Computed values

reaction CF3CHFCHF2(g) → CF3CHF(g) + CHF2(g), parent molecule: 1,1,1,2,3,3-hexafluoropropane by CCSD(T)//ωB97X-D3(BJ) (remark: not checked against measurements) => bond strength (BDE, 0 K) 3.95 eV
the gas-phase dissociation PbOCl → PbCl + O by CCSD(T)//ωB97X-D3(BJ) (remark: not checked against measurements) => bond strength (BDE, 0 K) 2.61 eV
gas-phase dissociation YMeCl2 → YCl2 + CH3 by ωB97M-V//ωB97X-D3(BJ) (remark: not checked against measurements) => bond strength (BDE, 0 K) 2.97 eV
vapor-phase Ir(NO) splitting into one iridium atom and NO by ωB97M-V//ωB97X-D3(BJ) (remark: not checked against measurements; unsure, as CCSD(T) disagrees; includes a large, rough spin-orbit shift) => bond strength (BDE, 0 K) 2.18 eV
reaction W(CO)(PH3)(g) → W(CO)(g) + PH3(g) by r²SCAN-D4//ωB97X-D3(BJ) (remark: not checked against measurements; a ground state's spin is unsure) => bond strength (BDE, 0 K) 1.49 eV
reaction Mo(C2H4)(CO)4(g) → Mo(C2H4)(CO)3(g) + CO(g) by PBE0-D3(BJ)//ωB97X-D3(BJ) (remark: not checked against measurements) => bond strength (BDE, 0 K) 1.70 eV
dissociation of TaHF4 into TaF4 and H in the gas phase by ωB97M-V//ωB97X-D3(BJ) (remark: not checked against measurements) => bond strength (BDE, 0 K) 2.90 eV
reaction TaO(OH)(g) → TaO(g) + OH(g) by PBE0-D3(BJ)//ωB97X-D3(BJ) (remark: not checked against measurements) => bond strength (BDE, 0 K) 5.05 eV
gas-phase dissociation SnMe2(tBu) → SnMe(tBu) + CH3 by r²SCAN-D4//ωB97X-D3(BJ) (remark: not checked against measurements) => bond strength (BDE, 0 K) 1.70 eV
gas-phase dissociation AlMe3(PMe3) → AlMe2(PMe3) + CH3 by PBE0-D3(BJ)//ωB97X-D3(BJ) (remark: not checked against measurements) => bond strength (BDE, 0 K) 3.40 eV
dissociation of RuOBr into RuBr and O in the gas phase by r²SCAN-D4//ωB97X-D3(BJ) (remark: not checked against measurements; a ground state's spin is unsure) => bond strength (BDE, 0 K) 5.15 eV
gas-phase dissociation InMe2(vinyl) → InMe(vinyl) + CH3 by CCSD(T)//ωB97X-D3(BJ) (remark: not checked against measurements) => bond strength (BDE, 0 K) 2.74 eV
gas-phase dissociation V(iPr)Cl3 → VCl3 + iPr by r²SCAN-D4//ωB97X-D3(BJ) (remark: not checked against measurements) => bond strength (BDE, 0 K) 1.77 eV
dissociation of MnI(CO)4 into Mn(CO)4 and I in the gas phase by r²SCAN-D4//ωB97X-D3(BJ) (remark: not checked against measurements; a ground state's spin is unsure) => bond strength (BDE, 0 K) 2.79 eV
gas-phase dissociation Ti(NCO)(OMe)3 → Ti(OMe)3 + NCO by PBE0-D3(BJ)//ωB97X-D3(BJ) (remark: not checked against measurements) => bond strength (BDE, 0 K) 4.33 eV
the gas-phase dissociation CdS → Cd + S by ωB97M-V//ωB97X-D3(BJ) (remark: not checked against measurements) => bond strength (BDE, 0 K) 1.05 eV
gas-phase dissociation Al(C5Me5) → Al + C5Me5 by B2GP-PLYP-D3(BJ)//ωB97X-D3(BJ) (remark: not checked against measurements) => bond strength (BDE, 0 K) 3.85 eV
reaction Ge(NH2)4(g) → Ge(NH2)3(g) + NH2(g) by CCSD(T)//ωB97X-D3(BJ) (remark: not checked against measurements) => bond strength (BDE, 0 K) 3.86 eV
reaction Ru(CO)4(PH3)(g) → Ru(CO)4(g) + PH3(g) by PBE0-D3(BJ)//ωB97X-D3(BJ) (remark: not checked against measurements) => bond strength (BDE, 0 K) 1.29 eV
the gas-phase dissociation AlMe(OSiH3) → Al(OSiH3) + CH3 by PBE0-D3(BJ)//ωB97X-D3(BJ) (remark: not checked against measurements) => bond strength (BDE, 0 K) 1.48 eV
gas-phase dissociation HfF4(PMe3) → HfF3(PMe3) + F by PBE0-D3(BJ)//ωB97X-D3(BJ) (remark: not checked against measurements) => bond strength (BDE, 0 K) 6.78 eV
the gas-phase dissociation Ge(O)H → GeO + H by PBE0-D3(BJ)//ωB97X-D3(BJ) (remark: not checked against measurements) => bond strength (BDE, 0 K) 0.74 eV
dissociation of SnBrI3 into SnI3 and Br in the gas phase by r²SCAN-D4//ωB97X-D3(BJ) (remark: not checked against measurements) => bond strength (BDE, 0 K) 2.80 eV
gas-phase dissociation TiEtCl → TiEt + Cl by B2GP-PLYP-D3(BJ)//ωB97X-D3(BJ) (remark: not checked against measurements) => bond strength (BDE, 0 K) 5.06 eV
reaction RuBr(CO)2(g) → RuBr(CO)(g) + CO(g) by CCSD(T)//ωB97X-D3(BJ) (remark: not checked against measurements; a ground state's spin is unsure) => bond strength (BDE, 0 K) 2.09 eV
the gas-phase dissociation ZnF(acac) → Zn(acac) + F, acac: acetylacetonato by PBE0-D3(BJ)//ωB97X-D3(BJ) (remark: not checked against measurements) => bond strength (BDE, 0 K) 5.17 eV
gas-phase dissociation TiCpH → TiCp + H by PBE0-D3(BJ)//ωB97X-D3(BJ) (remark: not checked against measurements; a ground state's spin is unsure) => bond strength (BDE, 0 K) 3.03 eV
gas-phase dissociation SbH2Me → SbH2 + CH3 by B2GP-PLYP-D3(BJ)//ωB97X-D3(BJ) (remark: not checked against measurements) => bond strength (BDE, 0 K) 2.32 eV
dissociation of CFCl2I into CCl2I and F in the gas phase by CCSD(T)//ωB97X-D3(BJ) (remark: not checked against measurements) => bond strength (BDE, 0 K) 4.39 eV
gas-phase dissociation PtMe3(OH) → PtMe2(OH) + CH3 by r²SCAN-D4//ωB97X-D3(BJ) (remark: not checked against measurements) => bond strength (BDE, 0 K) 1.93 eV
gas-phase dissociation AlCl3(NHMe2) → AlCl3 + HNMe2 by PBE0-D3(BJ)//ωB97X-D3(BJ) (remark: not checked against measurements) => bond strength (BDE, 0 K) 1.86 eV
the gas-phase dissociation LaCl2(NHMe) → LaCl(NHMe) + Cl by r²SCAN-D4//ωB97X-D3(BJ) (remark: not checked against measurements) => bond strength (BDE, 0 K) 5.37 eV